Computed values

Compound & Symmetry & Method & μ₀M_spin [T] \\
\hline
MnFe8 & I4/mmm & r2SCAN+SOC & 1.84 \\